Relaxed structures from a DFT study of Ni on Ga's site at the Ga core of the Frank partial of vacancy type in GaAs (F-43m)

They can include metastable forms and reference structures, such as a clean host or a free molecule. Learned potentials proposed many of the starting structures, and made any amorphous part.

The defect in the dipole's cell (As308Ga307Ni, net moment 3 μB), relaxed in r2SCAN:
616
Lattice="21.3215 -21.2769 -1.8854 20.0624 21.2769 1.9412 0 0 16.0337" pbc="T T T"
As 23.968 -11.873 0.049
Ga 26.287 -11.038 0.028
As 26.291 -8.579 0.032
Ga 28.537 -7.608 0.007
As 33.069 -7.454 0.032
Ga 7.865 -6.641 0.043
As 28.512 -5.198 0.021
Ga 24.009 -4.54 0.041
As 7.915 -4.171 0.031
Ga 30.558 -3.873 0.035
As 35.28 -3.736 0.049
Ga 10.279 -3.617 -0.032
Ga 3.353 -2.957 0.03
As 24.104 -2.106 0.036
Ga 29.538 -1.694 0.025
Ga 26.356 -1.195 0.015
As 3.496 -0.471 0.042
As 37.707 -0.356 0.048
As 19.104 -18.344 0.091
Ga 21.491 -17.58 0.093
As 21.581 -15.117 0.072
Ga 23.939 -14.337 0.059
Ga 16.943 -14.102 0.076
As 17 -11.637 0.07
Ga 19.345 -10.948 0.064
Ga 12.429 -10.403 0.077
As 19.379 -8.498 0.062
As 12.446 -7.948 0.089
Ga 21.701 -7.753 0.052
Ga 14.815 -7.39 0.059
Ga 35.273 -6.263 0.051
As 21.71 -5.307 0.053
As 14.849 -4.958 0.061
Ga 17.195 -4.327 0.066
Ga 37.638 -2.853 0.055
As 17.25 -1.909 0.088
Ga 19.564 -1.172 0.066
Ga 12.705 -0.595 0.095
Ga 14.96 2.117 0.216
As 12.606 1.736 0.87
Ga 9.471 7.572 1.785
As 7.359 6.186 1.938
As 14.093 7.655 1.923
As 9.532 10.031 1.875
As 16.307 11.024 1.949
Ga 11.685 11.334 1.912
Ga 27.458 -14.288 2.034
As 27.473 -11.786 2.039
Ga 29.685 -10.619 2.014
As 29.759 -8.155 2.03
Ga 25.151 -7.764 2.039
Ga 31.893 -6.782 2.04
As 25.152 -5.312 2.041
Ga 27.406 -4.374 2.022
As 31.889 -4.272 2.04
As 4.505 -3.835 2.032
Ga 6.894 -3.166 2.034
Ga 34.056 -2.935 2.047
As 27.727 -1.937 2.026
Ga 22.998 -1.245 2.045
As 7.173 -0.652 2.023
As 34.063 -0.307 2.04
Ga 4.812 0.318 2.021
Ga 31.868 0.99 2.027
As 22.988 1.181 2.043
Ga 25.299 1.942 2.012
As 4.968 2.819 2.01
As 32.154 3.473 2.021
Ga 7.376 3.608 2.018
Ga 34.538 4.029 2.023
As 25.299 4.352 2.02
As 18.541 4.523 2.041
Ga 27.642 4.925 2.019
Ga 20.83 5.3 2.024
As 34.649 6.516 2.012
As 27.723 7.359 2.006
As 20.847 7.74 1.991
Ga 30.101 7.862 2.008
Ga 23.162 8.472 1.993
Ga 16.339 8.582 1.962
As 30.123 10.32 1.999
As 23.189 10.918 1.979
Ga 25.527 11.603 1.988
Ga 18.613 11.864 1.963
As 25.562 14.051 1.977
As 18.637 14.32 1.954
Ga 20.977 15.102 1.965
As 21.045 17.563 1.958
As 22.679 -18.407 2.102
Ga 17.935 -17.492 2.093
As 25.117 -15.147 2.066
As 18.061 -15.012 2.08
Ga 20.422 -14.277 2.077
As 20.478 -11.813 2.067
As 13.546 -11.336 2.071
Ga 22.814 -11.043 2.056
Ga 15.898 -10.716 2.074
As 22.841 -8.585 2.053
As 15.923 -8.266 2.074
As 8.96 -7.566 2.055
Ga 18.27 -7.622 2.067
Ga 11.309 -6.963 2.064
As 18.296 -5.186 2.071
As 11.326 -4.479 2.07
Ga 20.609 -4.452 2.06
Ga 13.735 -4.114 2.067
As 20.692 -2.016 2.061
As 13.71 -1.719 2.075
Ga 16.088 -1.075 2.08
Ga 38.949 0.453 2.05
As 16.267 1.316 2.088
Ga 18.537 2.094 2.057
Ga 13.995 5.261 2.126
As 11.571 4.747 2.536
As 12.752 1.499 3.386
As 10.848 6.886 3.661
Ga 12.897 8.279 3.905
As 12.891 10.712 3.924
As 15.148 14.248 3.943
As 17.502 17.597 3.948
As 19.968 20.875 3.948
Ga 26.274 -11.038 4.044
As 26.282 -8.577 4.046
As 12.449 -7.937 4.045
Ga 28.511 -7.575 4.025
As 33.074 -7.467 4.042
As 28.495 -5.175 4.034
Ga 24.013 -4.543 4.049
Ga 30.554 -3.872 4.04
As 35.28 -3.737 4.049
Ga 3.354 -2.96 4.028
Ga 29.536 -1.692 4.01
Ga 26.367 -1.228 4.047
As 3.501 -0.476 4
Ga 1.161 0.396 3.995
As 30.534 0.5 4.039
Ga 35.357 0.514 4.036
As 26.4 1.152 4.04
Ga 21.863 2.017 4.05
Ga 15.05 2.112 4.025
As 8.557 2.614 4.045
As 35.615 3.046 4.032
Ga 3.748 3.652 3.995
As 28.735 4.118 4.042
As 21.917 4.451 4.036
Ga 31.122 4.478 4.037
Ga 24.223 5.189 4.04
Ga 17.436 5.345 4.045
As 31.21 6.936 4.017
Ga 33.573 7.48 4.019
As 24.273 7.619 4
As 17.441 7.778 3.986
Ga 26.611 8.276 3.988
Ga 19.737 8.584 3.997
As 26.642 10.71 3.987
As 19.749 11.032 3.974
Ga 29.016 11.25 4
Ga 15.131 11.77 3.952
Ga 22.076 11.793 3.981
As 22.121 14.25 3.971
Ga 24.473 14.968 3.983
Ga 17.466 15.128 3.956
Ga 19.871 18.398 3.957
As 19.105 -18.344 4.102
Ga 21.492 -17.583 4.106
As 21.579 -15.119 4.084
Ga 23.935 -14.341 4.074
Ga 16.942 -14.107 4.082
As 23.96 -11.876 4.063
As 17 -11.642 4.075
Ga 19.346 -10.95 4.072
Ga 12.436 -10.391 4.06
As 19.38 -8.5 4.069
Ga 21.703 -7.755 4.06
Ga 14.813 -7.37 4.084
Ga 7.858 -6.636 4.059
Ga 35.275 -6.265 4.057
As 21.712 -5.31 4.061
As 14.84 -4.933 4.094
Ga 17.19 -4.324 4.076
As 7.901 -4.163 4.063
Ga 37.638 -2.852 4.062
As 24.104 -2.11 4.052
As 17.249 -1.906 4.067
Ga 19.562 -1.167 4.055
Ga 12.711 -0.786 4.135
As 37.707 -0.355 4.053
Ga 8.248 0.112 4.148
As 19.565 1.264 4.092
As 15.174 4.505 4.086
Ga 10.27 -3.641 4.176
Ga 11.033 3.092 4.251
As 10.354 -1.222 4.816
Ga 28.612 1.828 4.799
Ga 9.556 7.331 5.786
As 9.596 9.881 5.832
As 7.347 6.149 5.9
As 13.994 7.523 5.939
Ga 11.685 11.312 5.925
Ga 27.492 -14.309 6.047
As 27.488 -11.801 6.036
Ga 29.714 -10.661 5.957
As 29.77 -8.181 6.004
Ga 31.89 -6.779 6.038
Ga 27.407 -4.374 6.046
As 31.886 -4.265 6.046
As 4.469 -3.85 6.042
As 27.747 -1.946 6.046
As 34.126 -0.337 6.049
Ga 4.665 0.338 6.03
Ga 31.934 0.871 6.04
Ga 25.225 1.915 6.04
As 4.952 2.821 5.999
As 32.152 3.411 6.03
Ga 7.376 3.601 6.017
Ga 34.524 4.021 6.034
As 25.343 4.342 6.028
Ga 27.672 5.061 6.025
Ga 20.811 5.291 6.042
As 34.647 6.509 6.026
As 27.71 7.458 6.012
As 20.859 7.733 5.998
Ga 30.106 7.883 6.015
Ga 16.251 8.513 5.98
Ga 23.17 8.479 6.003
As 30.132 10.336 6.007
As 23.189 10.921 5.989
As 16.283 10.977 5.961
Ga 25.533 11.585 5.996
Ga 18.592 11.841 5.975
As 25.562 14.039 5.99
As 18.627 14.304 5.963
Ga 20.97 15.093 5.972
As 21.043 17.556 5.962
As 22.69 -18.406 6.114
Ga 17.933 -17.491 6.102
As 25.135 -15.147 6.075
As 18.058 -15.011 6.09
Ga 20.417 -14.277 6.086
As 20.476 -11.813 6.077
As 13.536 -11.316 6.077
Ga 22.81 -11.041 6.067
Ga 15.897 -10.73 6.079
As 22.839 -8.583 6.064
As 15.924 -8.285 6.076
Ga 25.148 -7.76 6.052
As 8.973 -7.574 6.061
Ga 18.268 -7.627 6.075
Ga 11.358 -7.092 6.077
As 25.151 -5.309 6.054
As 18.292 -5.193 6.077
As 11.411 -4.664 6.084
Ga 20.605 -4.459 6.065
Ga 13.746 -4.011 6.101
Ga 6.836 -3.167 6.064
Ga 34.07 -2.951 6.054
As 20.663 -2.025 6.068
As 13.858 -1.567 6.143
Ga 22.975 -1.259 6.055
Ga 16.208 -1.034 6.088
As 6.924 -0.637 6.084
Ga 38.958 0.451 6.059
As 22.948 1.168 6.051
As 16.06 1.369 6.134
Ga 18.391 2.109 6.08
As 18.511 4.534 6.07
Ga 13.903 5.074 6.074
As 12.111 3.435 6.386
As 10.384 -1.186 7.343
Ga 28.612 1.829 7.274
As 10.703 6.865 7.842
Ga 12.831 8.201 7.936
As 12.874 10.663 7.935
Ga 26.287 -11.038 8.045
As 26.291 -8.58 8.049
Ga 28.536 -7.607 8.025
As 33.068 -7.454 8.048
As 28.509 -5.197 8.042
As 7.916 -4.171 8.049
Ga 10.28 -3.617 7.985
Ga 3.353 -2.957 8.047
Ga 26.363 -1.223 8.038
Ga 8.334 0.208 7.963
Ga 1.159 0.398 8.035
As 30.532 0.5 8.038
As 26.401 1.156 8.041
As 8.586 2.823 8.045
As 35.615 3.043 8.039
Ga 3.768 3.653 8.004
As 28.734 4.124 8.013
As 21.924 4.448 8.041
Ga 31.123 4.479 8.019
Ga 24.228 5.188 8.017
As 31.209 6.938 8.018
Ga 33.569 7.495 8.024
As 24.27 7.619 8.013
As 17.449 7.778 7.982
Ga 26.609 8.273 8.033
Ga 19.743 8.582 7.992
As 26.638 10.706 8.012
As 19.75 11.029 7.981
Ga 29.01 11.247 8.01
Ga 15.111 11.755 7.957
Ga 22.075 11.789 7.991
As 15.142 14.242 7.951
As 22.112 14.244 7.981
Ga 24.46 14.957 7.987
Ga 17.463 15.126 7.963
As 17.504 17.598 7.955
Ga 19.878 18.4 7.964
As 19.993 20.879 7.956
As 19.104 -18.344 8.108
Ga 21.491 -17.58 8.11
As 21.581 -15.117 8.089
Ga 23.938 -14.337 8.076
Ga 16.943 -14.102 8.094
As 23.968 -11.873 8.066
As 16.999 -11.637 8.087
Ga 19.345 -10.949 8.081
Ga 12.428 -10.404 8.094
As 19.379 -8.499 8.079
As 12.446 -7.949 8.106
Ga 21.7 -7.753 8.069
Ga 14.814 -7.391 8.076
Ga 7.865 -6.641 8.06
Ga 35.273 -6.263 8.068
As 21.709 -5.308 8.07
As 14.848 -4.959 8.078
Ga 24.009 -4.541 8.058
Ga 17.193 -4.328 8.083
Ga 30.556 -3.875 8.052
As 35.28 -3.736 8.066
Ga 37.638 -2.853 8.072
As 24.102 -2.108 8.057
As 17.248 -1.91 8.106
Ga 29.536 -1.694 8.062
Ga 19.563 -1.173 8.086
Ga 12.706 -0.595 8.112
As 3.496 -0.471 8.059
As 37.708 -0.356 8.066
Ga 35.357 0.512 8.062
As 19.57 1.258 8.053
Ga 21.867 2.015 8.056
As 15.116 4.521 8.118
Ga 17.392 5.348 8.08
Ga 14.967 2.117 8.236
Ga 10.73 4.359 8.16
As 12.611 1.736 8.889
Ga 9.471 7.572 9.802
As 14.093 7.654 9.94
As 9.531 10.031 9.891
Ga 11.685 11.334 9.928
Ga 29.685 -10.619 10.031
As 29.759 -8.155 10.047
Ga 27.406 -4.374 10.047
As 4.505 -3.835 10.049
As 7.173 -0.652 10.04
Ga 4.812 0.318 10.037
As 4.968 2.82 10.027
As 32.154 3.473 10.038
Ga 7.376 3.608 10.034
Ga 34.538 4.029 10.041
As 25.298 4.352 10.042
Ga 27.641 4.924 10.037
Ga 20.83 5.301 10.045
As 7.359 6.186 9.955
As 34.649 6.516 10.029
As 27.722 7.358 10.02
As 20.847 7.74 10.01
Ga 30.1 7.862 10.024
Ga 23.161 8.473 10.015
Ga 16.339 8.582 9.979
As 30.123 10.319 10.015
As 23.189 10.918 10
As 16.308 11.024 9.966
Ga 25.527 11.603 10.005
Ga 18.613 11.864 9.981
As 25.563 14.051 9.994
As 18.637 14.321 9.971
Ga 20.977 15.102 9.982
As 21.045 17.563 9.975
As 22.679 -18.407 10.119
Ga 17.935 -17.492 10.111
As 25.117 -15.147 10.083
As 18.06 -15.013 10.097
Ga 20.422 -14.277 10.094
Ga 27.458 -14.288 10.051
As 20.478 -11.814 10.084
As 27.473 -11.786 10.056
As 13.544 -11.339 10.087
Ga 22.814 -11.043 10.073
Ga 15.897 -10.718 10.09
As 22.841 -8.585 10.07
As 15.922 -8.267 10.091
Ga 25.151 -7.764 10.057
As 8.959 -7.568 10.072
Ga 18.269 -7.623 10.084
Ga 11.309 -6.964 10.081
Ga 31.893 -6.782 10.056
As 25.152 -5.312 10.059
As 18.295 -5.186 10.088
As 11.325 -4.48 10.087
Ga 20.608 -4.453 10.076
As 31.889 -4.272 10.056
Ga 13.735 -4.115 10.084
Ga 6.894 -3.166 10.05
Ga 34.056 -2.936 10.064
As 20.691 -2.017 10.08
As 27.727 -1.937 10.051
As 13.71 -1.719 10.092
Ga 22.997 -1.246 10.068
Ga 16.088 -1.076 10.099
As 34.062 -0.307 10.058
Ga 38.948 0.453 10.068
Ga 31.867 0.991 10.05
As 22.986 1.18 10.063
As 16.268 1.316 10.114
Ga 25.297 1.942 10.069
Ga 18.538 2.094 10.085
As 18.542 4.522 10.062
Ga 13.996 5.261 10.144
As 11.571 4.747 10.552
As 12.75 1.498 11.405
As 10.848 6.885 11.678
Ga 12.897 8.28 11.922
As 12.89 10.712 11.94
Ga 28.513 -7.575 12.044
Ga 3.354 -2.96 12.045
Ga 29.536 -1.692 12.046
As 3.501 -0.476 12.017
Ga 1.161 0.396 12.013
Ga 15.046 2.112 12.046
As 35.615 3.046 12.049
Ga 3.748 3.652 12.012
As 31.206 6.931 12.033
Ga 33.571 7.478 12.036
As 24.275 7.612 12.022
As 17.44 7.778 12.003
Ga 26.61 8.274 12.003
Ga 19.736 8.584 12.015
As 26.641 10.708 12.003
As 19.749 11.033 11.992
Ga 29.015 11.248 12.016
Ga 15.131 11.771 11.969
Ga 22.076 11.794 12
As 15.148 14.249 11.96
As 22.12 14.251 11.989
Ga 24.473 14.968 12
Ga 17.466 15.128 11.973
As 17.502 17.597 11.965
Ga 19.871 18.398 11.974
As 19.967 20.876 11.966
As 19.105 -18.345 12.118
Ga 21.492 -17.584 12.123
As 21.58 -15.12 12.101
Ga 23.935 -14.341 12.091
Ga 16.942 -14.107 12.099
As 23.961 -11.876 12.08
As 17 -11.642 12.092
Ga 26.275 -11.037 12.061
Ga 19.346 -10.95 12.089
Ga 12.433 -10.396 12.077
As 26.283 -8.577 12.063
As 19.38 -8.5 12.086
As 12.446 -7.94 12.062
Ga 21.703 -7.754 12.077
As 33.074 -7.467 12.059
Ga 14.812 -7.372 12.101
Ga 7.858 -6.637 12.076
Ga 35.275 -6.264 12.074
As 21.713 -5.309 12.077
As 28.499 -5.175 12.055
As 14.839 -4.935 12.111
Ga 24.013 -4.542 12.066
Ga 17.191 -4.325 12.094
As 7.901 -4.164 12.08
Ga 30.556 -3.87 12.057
As 35.28 -3.737 12.066
Ga 37.637 -2.851 12.08
As 24.105 -2.108 12.074
As 17.249 -1.906 12.084
Ga 19.563 -1.166 12.075
Ga 26.359 -1.199 12.069
As 37.705 -0.355 12.071
As 30.515 0.509 12.055
Ga 35.354 0.513 12.055
As 26.325 1.184 12.138
As 19.58 1.263 12.117
Ga 21.889 2.012 12.09
As 8.555 2.614 12.062
As 28.728 4.119 12.061
As 21.92 4.448 12.056
As 15.172 4.505 12.104
Ga 31.117 4.472 12.054
Ga 24.23 5.176 12.074
Ga 17.434 5.345 12.064
Ga 10.269 -3.642 12.193
Ga 12.71 -0.787 12.152
Ga 8.247 0.112 12.164
Ga 11.03 3.092 12.267
As 10.353 -1.223 12.832
Ga 28.575 1.829 12.817
Ga 9.557 7.33 13.803
As 9.597 9.88 13.849
As 7.347 6.148 13.917
Ga 11.685 11.312 13.942
Ga 29.715 -10.662 13.974
As 29.772 -8.183 14.021
Ga 4.665 0.338 14.047
As 4.952 2.821 14.016
As 32.152 3.412 14.046
Ga 7.376 3.6 14.034
As 25.343 4.266 14.044
Ga 27.657 5.052 14.042
As 34.647 6.508 14.043
As 13.994 7.525 13.955
As 27.703 7.453 14.029
As 20.859 7.732 14.015
Ga 30.103 7.873 14.032
Ga 16.25 8.515 13.997
Ga 23.171 8.477 14.02
As 30.127 10.329 14.024
As 23.189 10.919 14.006
As 16.283 10.978 13.978
Ga 25.532 11.584 14.013
Ga 18.592 11.842 13.991
As 25.562 14.037 14.007
As 18.627 14.305 13.98
Ga 20.969 15.094 13.989
As 21.043 17.557 13.979
As 22.69 -18.406 14.131
Ga 17.933 -17.491 14.119
As 25.135 -15.147 14.092
As 18.057 -15.011 14.106
Ga 20.418 -14.277 14.103
Ga 27.493 -14.309 14.064
As 20.476 -11.813 14.094
As 27.488 -11.802 14.053
As 13.535 -11.317 14.094
Ga 22.811 -11.041 14.084
Ga 15.897 -10.729 14.096
As 22.84 -8.583 14.081
As 15.925 -8.284 14.093
Ga 25.148 -7.759 14.068
As 8.972 -7.575 14.077
Ga 18.27 -7.624 14.091
Ga 11.357 -7.093 14.094
Ga 31.891 -6.779 14.055
As 25.151 -5.308 14.071
As 18.297 -5.188 14.094
As 11.411 -4.665 14.1
Ga 20.612 -4.452 14.082
Ga 27.407 -4.37 14.063
As 31.888 -4.267 14.062
Ga 13.746 -4.012 14.118
As 4.469 -3.85 14.058
Ga 6.836 -3.168 14.081
Ga 34.069 -2.95 14.071
As 20.673 -2.014 14.085
As 27.745 -1.939 14.062
Ga 22.987 -1.231 14.072
Ga 16.207 -1.034 14.105
As 6.924 -0.637 14.1
As 34.114 -0.336 14.066
Ga 38.957 0.451 14.076
Ga 31.916 0.876 14.057
As 23.058 1.2 14.069
Ni 25.232 1.949 14.056
Ga 18.395 2.106 14.097
Ga 34.525 4.02 14.051
As 18.511 4.533 14.087
Ga 13.899 5.076 14.09
Ga 20.813 5.29 14.059
As 13.857 -1.568 14.159
As 16.062 1.368 14.152
As 12.109 3.433 14.401
Ga 28.577 1.831 15.29
As 10.384 -1.187 15.359
As 10.704 6.864 15.859
Ga 8.334 0.208 15.98
As 26.326 1.188 15.975
Ga 21.892 2.01 16.05
Ga 3.768 3.653 16.022
As 28.728 4.125 16.028
Ga 31.118 4.473 16.035
Ga 24.236 5.173 16.018
As 31.207 6.934 16.036
Ga 33.568 7.493 16.041
As 24.273 7.61 16.025
As 17.448 7.778 15.998
Ga 12.83 8.202 15.952
Ga 19.743 8.582 16.007
As 12.874 10.664 15.952
As 26.638 10.704 16.029
As 19.749 11.029 15.997
Ga 29.01 11.245 16.027
Ga 15.111 11.756 15.973
Ga 22.074 11.789 16.006
As 15.142 14.242 15.968
As 22.111 14.244 15.997
Ga 24.46 14.957 16.004
Ga 17.463 15.126 15.98
As 17.504 17.598 15.972
Ga 19.877 18.401 15.981
As 19.993 20.879 15.973
Ga 1.159 0.398 16.052
As 30.514 0.508 16.056
Ga 35.355 0.511 16.076
As 19.586 1.258 16.063
As 8.585 2.822 16.062
As 35.615 3.043 16.055
As 21.928 4.446 16.055
As 15.113 4.521 16.134
Ga 17.39 5.348 16.094
Ga 26.609 8.271 16.051
Ga 10.73 4.357 16.176
